Computed values

## orthorhombic Ru₂NiAl₃ (space group No. 65)
PBEsol results
unit cell dimension a: 4.100 Å
b-axis length: 12.34 Å
c: 3.019 Å
D_calc: 7.435 g cm⁻³
⟨dNN⟩: 2.520 Å
d_min(Ru–first shell): 2.493 Å

## orthorhombic ordered CuAuTe₀.₅Se₀.₅ (space group No. 38)
PBE results
remark: doubtful
unit cell dimension a: 6.817 Å
c: 8.818 Å

## monoclinic CuGaW₂O₈ (space group No. 15), (100) in-plane biaxial strain of -1%
r²SCAN results
unit cell dimension a: 9.318 Å
b-axis length: 11.26 Å
c: 4.886 Å
D_calc: 8.151 g cm⁻³
⟨dNN⟩: 1.881 Å
d_min(W–first shell): 1.810 Å

## Ba2ZrPbO6 (space group P4/mmm), +0.5% biaxial strain in the (110) plane
PBE results
unit cell dimension a: 6.039 Å
c: 4.309 Å
D_calc: 7.070 g cm⁻³
⟨dNN⟩: 2.293 Å
d_min(O–first shell): 2.080 Å
longest O bond length in the first coordination shell: 2.194 Å

## monoclinic MgMnTe₂ (space group No. 8), +1.5% strain applied along the [001] axis
PBEsol results
unit cell dimension a: 7.626 Å
b-axis length: 4.471 Å
c: 7.396 Å
D_calc: 4.404 g cm⁻³
⟨dNN⟩: 2.703 Å
d_min(Te–first shell): 2.679 Å

## tetragonal Cu₂FeSnS₄ (space group No. 121), +4.5% strain applied along the [110] axis
PBE results
unit cell dimension a: 5.610 Å
c: 10.43 Å
D_calc: 4.353 g cm⁻³
⟨dNN⟩: 2.339 Å
d_min(S–first shell): 2.305 Å
longest S bond length in the first coordination shell: 2.544 Å
expt.: unstrained Cu2FeSnS4 (stannite, I-42m): a = 5.46, c = 10.725 Å (300 K), density 4.4 g/cm³ (mineral specific gravity)

## orthorhombic ordered Zr₀.₅Ti₀.₅N (space group No. 65), (010) in-plane biaxial strain of -0.5%
r²SCAN results
unit cell dimension a: 8.833 Å
b-axis length: 12.56 Å
c: 3.112 Å
D_calc: 6.427 g cm⁻³
⟨dNN⟩: 2.158 Å
d_min(Ti–first shell): 2.106 Å

## monoclinic SrCu₂N₂ (space group No. 10), (010) in-plane biaxial strain of -0.75%
PBEsol results
unit cell dimension a: 4.026 Å
b-axis length: 3.322 Å
c: 5.350 Å
D_calc: 5.958 g cm⁻³
⟨dNN⟩: 2.026 Å
d_min(N–first shell): 1.832 Å